Relaxed structures from a DFT study of AlH(CH3)2 adsorbed on Al/Rh-terminated RhAl(110) precovered with 15.8 Rh per nm²

They can include metastable forms and reference structures, such as a clean host or a free molecule. Learned potentials proposed many of the starting structures, and made any amorphous part.

A slab (Al33C2H7Rh48), relaxed in rev-vdW-DF2 with the first 32 atoms held:
90
Lattice="10.3569 0 0 -3.4523 9.7646 0 0 0 25" pbc="T T F"
Rh 0.863 1.221 6
Al 3.452 1.221 6
Rh 6.042 1.221 6
Al 8.631 1.221 6
Al 0 3.662 6
Rh 2.589 3.662 6
Al 5.178 3.662 6
Rh 7.768 3.662 6
Rh -0.863 6.103 6
Al 1.726 6.103 6
Rh 4.315 6.103 6
Al 6.905 6.103 6
Al -1.726 8.544 6
Rh 0.863 8.544 6
Al 3.452 8.544 6
Rh 6.042 8.544 6
Al 0 0 8.114
Rh 2.589 0 8.114
Al 5.178 0 8.114
Rh 7.768 0 8.114
Rh -0.863 2.441 8.114
Al 1.726 2.441 8.114
Rh 4.315 2.441 8.114
Al 6.905 2.441 8.114
Al -1.726 4.882 8.114
Rh 0.863 4.882 8.114
Al 3.452 4.882 8.114
Rh 6.042 4.882 8.114
Rh -2.589 7.324 8.114
Al 0 7.324 8.114
Rh 2.589 7.324 8.114
Al 5.179 7.324 8.114
Rh 0.881 1.207 10.199
Al 3.463 1.22 10.227
Rh 6.043 1.212 10.197
Al 8.642 1.208 10.205
Al -0.009 3.652 10.187
Rh 2.576 3.669 10.189
Al 5.171 3.661 10.227
Rh 7.741 3.666 10.172
Rh -0.868 6.117 10.187
Rh 4.326 6.101 10.216
Rh 0.877 8.541 10.25
Al 3.467 8.528 10.245
Rh 6.063 8.533 10.24
Al 1.736 6.128 10.256
Al 6.903 6.111 10.282
Al -1.71 8.536 10.26
Rh 7.777 0.016 12.242
Rh 9.458 2.455 12.203
Rh 0.756 4.896 12.228
Rh 2.599 0.041 12.287
Rh 4.287 2.452 12.261
Al 3.366 4.849 12.326
Rh 6.003 4.844 12.334
Al 8.548 4.864 12.28
Rh 2.689 7.322 12.345
Al 6.849 2.42 12.357
Al 1.67 2.464 12.403
Rh -2.509 7.325 12.351
Al 0.029 0.015 12.455
Al 5.208 0.004 12.457
Al 5.308 7.333 12.523
Al 0.131 7.364 12.541
Rh 7.983 3.487 14.287
Rh -0.944 5.88 14.294
Rh 4.248 5.886 14.319
Rh 6.579 1.022 14.416
Rh 2.842 3.486 14.355
Rh 1.398 1.046 14.454
Rh 3.999 0.995 14.484
Rh 9.172 1.036 14.467
Rh 0.235 3.468 14.462
Rh 1.637 5.801 14.514
Rh 4.401 8.52 14.544
Rh 1.778 8.398 14.598
Rh -0.788 8.509 14.58
Rh 6.963 8.496 14.614
Rh 6.814 5.936 14.721
Rh 5.372 3.388 14.816
H 6.665 6.314 16.27
Al 6.982 4.287 16.465
H 3.594 3.518 16.723
C 4.697 3.479 16.81
H 4.965 2.573 17.373
H 4.938 4.377 17.421
C 7.709 4.032 18.258
H 8.78 4.283 18.257
H 7.606 2.983 18.577
H 7.207 4.67 19.002

A slab (Al33C2H7Rh48), relaxed in rev-vdW-DF2 with the first 32 atoms held:
90
Lattice="10.3569 0 0 -3.4523 9.7646 0 0 0 25" pbc="T T F"
Rh 0.863 1.221 6
Al 3.452 1.221 6
Rh 6.042 1.221 6
Al 8.631 1.221 6
Al 0 3.662 6
Rh 2.589 3.662 6
Al 5.178 3.662 6
Rh 7.768 3.662 6
Rh -0.863 6.103 6
Al 1.726 6.103 6
Rh 4.315 6.103 6
Al 6.905 6.103 6
Al -1.726 8.544 6
Rh 0.863 8.544 6
Al 3.452 8.544 6
Rh 6.042 8.544 6
Al 0 0 8.114
Rh 2.589 0 8.114
Al 5.178 0 8.114
Rh 7.768 0 8.114
Rh -0.863 2.441 8.114
Al 1.726 2.441 8.114
Rh 4.315 2.441 8.114
Al 6.905 2.441 8.114
Al -1.726 4.882 8.114
Rh 0.863 4.882 8.114
Al 3.452 4.882 8.114
Rh 6.042 4.882 8.114
Rh -2.589 7.324 8.114
Al 0 7.324 8.114
Rh 2.589 7.324 8.114
Al 5.179 7.324 8.114
Rh 0.863 1.217 10.204
Al 3.459 1.207 10.208
Rh 6.055 1.206 10.198
Al 8.638 1.218 10.213
Al 5.17 3.649 10.189
Al -0.004 3.667 10.238
Rh 2.561 3.664 10.174
Rh 7.755 3.67 10.185
Rh -0.851 6.102 10.217
Rh 4.317 6.115 10.182
Al -1.713 8.53 10.247
Rh 0.879 8.534 10.241
Rh 6.055 8.541 10.249
Al 1.727 6.113 10.269
Al 6.918 6.127 10.254
Al 3.466 8.535 10.265
Rh 9.444 2.447 12.25
Rh 4.271 2.45 12.206
Rh 5.949 4.896 12.226
Rh 2.591 0.017 12.251
Rh 7.777 0.055 12.281
Rh 0.847 4.865 12.342
Al 3.388 4.869 12.262
Al 8.559 4.851 12.331
Rh -2.492 7.318 12.345
Rh 2.664 7.318 12.334
Al 1.662 2.424 12.393
Al 6.835 2.463 12.4
Al 0.022 0.004 12.453
Al 5.2 0.006 12.47
Al 0.132 7.332 12.525
Al 5.303 7.359 12.532
Rh 2.833 3.516 14.297
Rh -0.916 5.892 14.331
Rh 4.2 5.881 14.299
Rh 1.386 0.986 14.436
Rh 6.556 1.038 14.443
Rh 7.992 3.498 14.356
Rh 3.976 1.033 14.478
Rh 9.162 0.993 14.483
Rh 5.413 3.466 14.468
Rh 6.799 5.814 14.514
Rh -0.788 8.506 14.541
Rh 1.772 8.426 14.607
Rh 6.942 8.402 14.591
Rh 4.375 8.502 14.557
Rh 0.163 3.384 14.676
Rh 1.63 5.833 14.915
H -0.271 3.071 16.177
Al 1.675 3.877 16.468
H 1.472 7.755 16.739
C 1.527 6.642 16.828
H 0.614 6.332 17.364
H 2.422 6.417 17.429
C 2.045 3.522 18.349
H 2.108 2.436 18.516
H 3 3.972 18.657
H 1.249 3.922 18.996

A slab (Al33C2H7Rh48), relaxed in rev-vdW-DF2 with the first 32 atoms held:
90
Lattice="10.3569 0 0 -3.4523 9.7646 0 0 0 25" pbc="T T F"
Rh 0.863 1.221 6
Al 3.452 1.221 6
Rh 6.042 1.221 6
Al 8.631 1.221 6
Al 0 3.662 6
Rh 2.589 3.662 6
Al 5.178 3.662 6
Rh 7.768 3.662 6
Rh -0.863 6.103 6
Al 1.726 6.103 6
Rh 4.315 6.103 6
Al 6.905 6.103 6
Al -1.726 8.544 6
Rh 0.863 8.544 6
Al 3.452 8.544 6
Rh 6.042 8.544 6
Al 0 0 8.114
Rh 2.589 0 8.114
Al 5.178 0 8.114
Rh 7.768 0 8.114
Rh -0.863 2.441 8.114
Al 1.726 2.441 8.114
Rh 4.315 2.441 8.114
Al 6.905 2.441 8.114
Al -1.726 4.882 8.114
Rh 0.863 4.882 8.114
Al 3.452 4.882 8.114
Rh 6.042 4.882 8.114
Rh -2.589 7.324 8.114
Al 0 7.324 8.114
Rh 2.589 7.324 8.114
Al 5.179 7.324 8.114
Rh 0.872 1.213 10.209
Al 3.461 1.216 10.214
Rh 6.045 1.214 10.206
Al 8.64 1.207 10.209
Al -0.01 3.651 10.186
Rh 2.574 3.668 10.19
Al 5.172 3.662 10.234
Rh 7.74 3.66 10.173
Rh -0.864 6.114 10.181
Rh 4.33 6.098 10.22
Rh 0.879 8.542 10.242
Al 3.471 8.529 10.244
Rh 6.067 8.534 10.237
Al 1.743 6.126 10.253
Al 6.909 6.109 10.271
Al -1.708 8.537 10.263
Rh 9.447 2.461 12.215
Rh 0.761 4.896 12.22
Rh 2.612 0.047 12.28
Rh 7.79 0.006 12.251
Rh 4.271 2.443 12.255
Rh 6.01 4.86 12.335
Al 8.55 4.861 12.27
Rh -2.498 7.311 12.343
Rh 2.699 7.313 12.335
Al 6.851 2.41 12.39
Al 1.667 2.462 12.421
Al 3.364 4.828 12.351
Al 0.043 0.017 12.458
Al 5.328 7.333 12.499
Al 0.139 7.362 12.511
Al 1.772 9.759 12.451
Rh 8.025 3.51 14.28
Rh -0.91 5.873 14.276
Rh 4.257 5.918 14.347
Rh 6.614 0.954 14.444
Rh 2.873 3.454 14.403
Rh 1.434 1.023 14.47
Rh 4.039 0.968 14.478
Rh 9.214 1.044 14.471
Rh 0.28 3.445 14.454
Rh 1.675 5.769 14.499
Rh 4.463 8.489 14.544
Rh 5.44 3.321 14.645
Rh 1.819 8.376 14.594
Rh -0.753 8.488 14.558
Rh 7.007 8.452 14.598
Rh 6.864 5.858 14.822
H 5.868 2.844 16.107
Al 5.225 4.904 16.433
H -1.79 5.828 16.753
C 7.464 5.828 16.836
H 7.157 6.745 17.364
H 7.244 4.949 17.478
H 3.441 4.69 18.229
C 4.499 4.994 18.243
H 4.555 6.019 18.639
H 5.038 4.327 18.933
